crystal, system, theory, remark, result
Si–O scission in Si(OH)3-OH by H3PO4(aq), "6 further explicit waters, etchant at 1 mol/L, associative path", PBE0-D3(BJ)/SMD//B3LYP-D4, this method missed its lab check, "overall free-energy barrier ΔG‡ (25 °C, largest climb from the reactants or any earlier minimum) 64.0 kJ/mol; log10 k (Eyring, per bond, k in s⁻¹, 25 °C, 1 M etchant) 1.6"
Hf–N bond scission in HfF3-NHHf(OH)3 (oxidized Hf nitride surface cluster) by aqueous H2O2 with retention of the O–O bond, "3 further explicit waters, etchant at 1 mol/L, a path on which the metal first binds the new group", LC-ωPBE-D3(BJ)/SMD//B3LYP-D4, "this method missed its lab check; the metal has fewer neighbors than in many solids, so may react far more easily than its film; the metal may hold too few waters; ωB97M-V's barriers on metals are below measured ones; forms with a further bridge, which can be much lower, were left out", "overall free-energy barrier ΔG‡ (25 °C, largest climb from the reactants or any earlier minimum) 73.7 kJ/mol; log10 k (Eyring, per bond, k in s⁻¹, 25 °C, 1 M etchant) -0.1"
aqueous cleavage of the Si-O bond of Si(OH)3-OB(OH)3⁻ (a cluster model of borosilicate glass) by two HF, "3 further explicit waters, etchant at 1 mol/L, its parts already together, an alternative to the lowest path found, associative path", PBE0-D3(BJ)/SMD//B3LYP-D4, this method missed its lab check, "overall free-energy barrier ΔG‡ (25 °C, largest climb from the reactants or any earlier minimum) 69.8 kJ/mol"
"the aqueous oxidation of the Si-Si bond of SiH-Si at a corner of a ten-atom cage cut from silicon and capped with H, as on a (111) face (a cluster model of silicon) by H2O2 with F⁻", "3 further explicit waters, etchant at 1 mol/L, its parts already together, multistep oxidation", ωB97M-V/C-PCM//B3LYP-D4, this method missed its lab check, "overall free-energy barrier ΔG‡ (25 °C, largest climb from the reactants or any earlier minimum) 100.2 kJ/mol; log10(k_Eyring/s⁻¹) per bond at 25 °C with 1 mol/L pre-associated etchant -4.8"
attack of H3PO4(aq) that breaks the Si–N bond of SiF3-NHSiH3 (a cluster representing silicon nitride), "4 further explicit waters, etchant at 1 mol/L, an alternative to the lowest path found, associative path", PBE0-D3(BJ)/SMD//B3LYP-D4, "this method missed its lab check; rough, as a constrained structure stands in for a saddle; ωB97M-V's Si-N barriers are far below those from measured etch rates", "overall free-energy barrier ΔG‡ (25 °C, largest climb from the reactants or any earlier minimum) 49.1 kJ/mol"
the aqueous cleavage of the Si-N bond of Si(OH)3-NHSi(OH)3 (a cluster model of silicon nitride) by F⁻ with NH4⁺, "3 further explicit waters, etchant at 1 mol/L, its parts already together, associative path", ωB97M-V/C-PCM//B3LYP-D4, this method missed its lab check; ωB97M-V's Si-N barriers are far below those from measured etch rates, "overall free-energy barrier ΔG‡ (25 °C, largest climb from the reactants or any earlier minimum) 31.9 kJ/mol; log10(k_Eyring/s⁻¹) per bond at 25 °C with 1 mol/L pre-associated etchant 7.2"
aqueous-phase rupture of the Si–O linkage by HF in gallium silicate modeled as the cluster Si(OH)3-OGa(OH)2(H2O), "3 further explicit waters, etchant at 1 mol/L, associative path", LC-ωPBE-D3(BJ)/SMD//B3LYP-D4, "this method missed its lab check; the metal has fewer neighbors than in many solids, so may react far more easily than its film; the metal may hold too few waters; forms with a further bridge, which can be much lower, were left out", "overall free-energy barrier ΔG‡ (25 °C, largest climb from the reactants or any earlier minimum) 45.3 kJ/mol; log10 k (Eyring, per bond, k in s⁻¹, 25 °C, 1 M etchant) 4.9"
H3PO4 attack on a ScF2(H2O)-OSc(OH)2(H2O) cluster representing Sc2O3 with Sc–O bond rupture in aqueous medium, "3 further explicit waters, etchant at 1 mol/L, an alternative to the lowest path found, a path on which the metal first binds the new group", r2SCAN-D4/SMD//B3LYP-D4, "this method missed its lab check; the metal has fewer neighbors than in many solids, so may react far more easily than its film; the metal may hold too few waters; ωB97M-V's barriers on metals are below measured ones; forms with a further bridge, which can be much lower, were left out", "overall free-energy barrier ΔG‡ (25 °C, largest climb from the reactants or any earlier minimum) 41.4 kJ/mol"
Ge-Ge bond cleavage by F⁻ in the germanium cluster model Ge(OH)2F-GeH3 in water, "3 further explicit waters, etchant at 1 mol/L, an alternative to the lowest path found, associative path", PBE0-D3(BJ)/SMD//B3LYP-D4, this method missed its lab check; ωB97M-V's barriers for Ge and SiGe are far above those from measured etch rates, "overall free-energy barrier ΔG‡ (25 °C, largest climb from the reactants or any earlier minimum) 137.5 kJ/mol"
the aqueous oxidation of the Si-Si bond of Si(SiH3)(OH)2-SiH3 (a cluster model of silicon) by H2O2, "4 further explicit waters, etchant at 1 mol/L, multistep oxidation", PBE0-D3(BJ)/SMD//B3LYP-D4, this method missed its lab check, "overall free-energy barrier ΔG‡ (25 °C, largest climb from the reactants or any earlier minimum) 75.5 kJ/mol; log10 k (Eyring, per bond, k in s⁻¹, 25 °C, 1 M etchant) -0.4"
aqueous cleavage of the Si-C bond of Si(OH)2-CH2 in the ring Si(OH)2CH2(SiH2CH2)2 (a cluster model of SiC or SiCO) by HF, "3 further explicit waters, etchant at 1 mol/L, an alternative to the lowest path found, dissociative path", ωB97M-V/C-PCM//B3LYP-D4, this method missed its lab check, "overall free-energy barrier ΔG‡ (25 °C, largest climb from the reactants or any earlier minimum) 187.6 kJ/mol"
Ge–Ge bond cleavage by water in the Ge cluster model Ge(GeH3)(OH)2-GeH3 in the aqueous phase, "no further explicit waters, etchant at 1 mol/L, an alternative to the lowest path found, direct path with no adduct", ωB97M-V/SMD//B3LYP-D4, this method missed its lab check; ωB97M-V's barriers for Ge and SiGe are far above those from measured etch rates, "overall free-energy barrier ΔG‡ (25 °C, largest climb from the reactants or any earlier minimum) 167.9 kJ/mol"
aqueous-phase scission of the silicon–oxygen bond in Si(OSiH3)(OH)2-OSiH3 (a molecular model for SiO2) by the HF2⁻ ion, "1 further explicit water, etchant at 1 mol/L, associative path", PBE0-D3(BJ)/SMD//B3LYP-D4, this method missed its lab check; with so few waters the barrier may be far off, "overall free-energy barrier ΔG‡ (25 °C, largest climb from the reactants or any earlier minimum) 47.8 kJ/mol; log10 k (Eyring, per bond, k in s⁻¹, 25 °C, 1 M etchant) 4.4"
aqueous-phase scission of the silicon–nitrogen bond in Si(OH)3-N(CH3)SiH3 (a molecular model for SiCN) by the HF2⁻ ion, "3 further explicit waters, etchant at 1 mol/L, associative path", PBE0-D3(BJ)/SMD//B3LYP-D4, this method missed its lab check; ωB97M-V's Si-N barriers are far below those from measured etch rates, "overall free-energy barrier ΔG‡ (25 °C, largest climb from the reactants or any earlier minimum) 57.8 kJ/mol; log10 k (Eyring, per bond, k in s⁻¹, 25 °C, 1 M etchant) 2.7"
wet chemical oxidation of the Si-Sn bond in SiGeSn (cluster model SiH2(OH)-SnH3) by aqueous H2O2, "3 further explicit waters, etchant at 1 mol/L, an alternative to the lowest path found, multistep oxidation", PBE0-D3(BJ)/SMD//B3LYP-D4, this method missed its lab check, "overall free-energy barrier ΔG‡ (25 °C, largest climb from the reactants or any earlier minimum) 73.6 kJ/mol"
aqueous cleavage of the Ge-O bond of GeF3-OSi(OH)3 (a cluster model of a silicate of Ge) by acid hydrolysis with H3O⁺, "3 further explicit waters, etchant at 1 mol/L, associative path", ωB97M-V/SMD//B3LYP-D4, this method missed its lab check, "overall free-energy barrier ΔG‡ (25 °C, largest climb from the reactants or any earlier minimum) 35.8 kJ/mol; log10 k (Eyring, per bond, k in s⁻¹, 25 °C, 1 M etchant) 6.5; common logarithm of the per-bond second-order rate constant k_2 in L mol⁻¹ s⁻¹ (Eyring theory, 25 °C, infinite dilution) 6.5"
aqueous cleavage of the Si-Sb bond of SiH2(OH)-SbH2 (a cluster model of antimony-doped silicon) by acid hydrolysis with H3O⁺, "3 further explicit waters, etchant at 1 mol/L, associative path", DLPNO-CCSD(T)/CBS//B3LYP-D4 plus ωB97M-V/SMD solvation, "this method missed its lab check; probably too high, as the hydronium must stay beside the bond", "overall free-energy barrier ΔG‡ (25 °C, largest climb from the reactants or any earlier minimum) 114.2 kJ/mol; log10 k (Eyring, per bond, k in s⁻¹, 25 °C, 1 M etchant) -7.2"
aqueous Si–N bond breaking in SiF3–N(SiH3)2 (model cluster for silicon nitride) by H2O2 without breaking H2O2's O–O bond, "3 further explicit waters, etchant at 1 mol/L, associative path", ωB97M-V/C-PCM//B3LYP-D4, this method missed its lab check; ωB97M-V's Si-N barriers are far below those from measured etch rates, "overall free-energy barrier ΔG‡ (25 °C, largest climb from the reactants or any earlier minimum) 68.0 kJ/mol; log10 k (Eyring, per bond, k in s⁻¹, 25 °C, 1 M etchant) 0.9"
aqueous oxidation of the Si-Si bond of SiF3-SiF3 (a cluster model of silicon) by peracetic acid, "3 further explicit waters, etchant at 1 mol/L, multistep oxidation", LC-ωPBE-D3(BJ)/SMD//B3LYP-D4, this method missed its lab check, "Gibbs energy of activation at 25 °C taken as the largest increase from the reactants or any preceding minimum on or off the reaction path 36.9 kJ/mol; log10 k (Eyring, per bond, k in s⁻¹, 25 °C, 1 M etchant) 6.3"
reaction in water of the HF2⁻ anion with the silicon nitride model compound SiF3-NHSiF3 to break the Si–N bond, "3 further explicit waters, etchant at 1 mol/L, an alternative to the lowest path found, associative path", ωB97M-V/C-PCM//B3LYP-D4, this method missed its lab check; ωB97M-V's Si-N barriers are far below those from measured etch rates, "overall free-energy barrier ΔG‡ (25 °C, largest climb from the reactants or any earlier minimum) 38.2 kJ/mol"
HF attack on a Ga(OH)2(H2O)-PH2 cluster representing GaP with Ga–P bond rupture in aqueous medium, "3 further explicit waters, etchant at 1 mol/L, direct path with no adduct", ωB97M-V/C-PCM//B3LYP-D4, "this method missed its lab check; the metal has fewer neighbors than in many solids, so may react far more easily than its film; the metal may hold too few waters; ωB97M-V's barriers on metals are below measured ones", "Gibbs energy of activation at 25 °C taken as the largest increase from the reactants or any preceding minimum on or off the reaction path 84.7 kJ/mol; log10 k (Eyring, per bond, k in s⁻¹, 25 °C, 1 M etchant) -2.0"
"breaking by F⁻ in the presence of NH4⁺, in water, of the Si-Si bond of an edge SiF2-Si on a ten-atom silicon cage capped with H (a (100)-face cluster model of silicon)", "3 further explicit waters, etchant at 1 mol/L, its parts already together, associative path", ωB97M-V/SMD//B3LYP-D4, this method missed its lab check, "overall free-energy barrier ΔG‡ (25 °C, largest climb from the reactants or any earlier minimum) 48.6 kJ/mol; log10(k_Eyring/s⁻¹) per bond at 25 °C with 1 mol/L pre-associated etchant 4.3"
aqueous-phase reaction of HF with SiH(SiH3)2-SiH3 (Si cluster model) that breaks the Si-Si bond, "4 further explicit waters, etchant at 1 mol/L, an alternative to the lowest path found, direct path with no adduct", LC-ωPBE-D3(BJ)/SMD//B3LYP-D4, this method missed its lab check, "overall free-energy barrier ΔG‡ (25 °C, largest climb from the reactants or any earlier minimum) 138.2 kJ/mol"
hydrolysis of the Si-Si bond in Si(SiH3)(OH)2-SiH3 (a cluster model of silicon) in aqueous solution, "2 further explicit waters, in pure water, direct path with no adduct", LC-ωPBE-D3(BJ)/SMD//B3LYP-D4, this method missed its lab check; a lower path may exist, "overall free-energy barrier ΔG‡ (25 °C, largest climb from the reactants or any earlier minimum) 111.3 kJ/mol; log10 of the pseudo-first-order Eyring rate constant per bond in s⁻¹ at 25 °C in pure water -6.7"